DFT results

Crystal  Space group  Case  Method  Remark  Result  lab value
WCo5  P-62m, hexagonal  -  PBEsol  -  net magnetic moment μ 0.61 μ_B/atom  -
FeCo  Pnma, orthorhombic  on the lattice of TiCo  LDA  -  density of states N(E) averaged over approximately E_F ± 0.2 eV 0.931 states/eV per atom; spin polarisation near the Fermi level -67.06 %; maximum local spin moment 2.879 Bohr magnetons  unstrained FeCo (Pm-3m): ordered moment 2.9 μB (for Fe)
Fe2Pd3Ni3  Pm, monoclinic  -1.5% biaxial strain in the (001) plane  AM05  -  calculated E_g 0.00 eV  -
Au2AgSb  P4/mmm  -  BLYP  -  calculated E_g 0.00 eV  -
AsSF  P2_1, monoclinic  -  HSE06+D3(BJ)  -  cell volume per atom 19.0 A^3/atom  -
Ca3In4Al2  C2/m, monoclinic  -  r²SCAN  doubtful: this method may have relaxed the cell to another structure than the given one  density of states N(E) averaged over approximately E_F ± 0.2 eV 0.367 states/eV per atom  -
PuMn2  Fd-3m, cubic  -  HISS  -  density of states N(E) averaged over approximately E_F ± 0.2 eV 1.015 states/eV per atom  -
Rh5Cu2  Immm  +2.4% uniaxial strain along [001]  r²SCAN  -  calculated E_g 0.00 eV  -
BaCuZn2  Cmcm, orthorhombic  -0.75% uniaxial strain along [100]  TM  -  density of states N(E) averaged over approximately E_F ± 0.2 eV 0.493 states/eV per atom  -
Y2Ir2Co  Immm, orthorhombic  at 15 GPa  PET-OMat-S (machine-learned potential)  -  cell volume per atom 17.7 A^3/atom  -
NaAgO2  Pmmm, orthorhombic  -  PBEsol  doubtful  mean clamped-ion dielectric constant 5.792; polarization-averaged long-wavelength refractive index 2.407  -
MnIr4CuAl2  P4/mmm, tetragonal  -  PBEsol  doubtful  net magnetic moment μ 0.00 μ_B/atom  -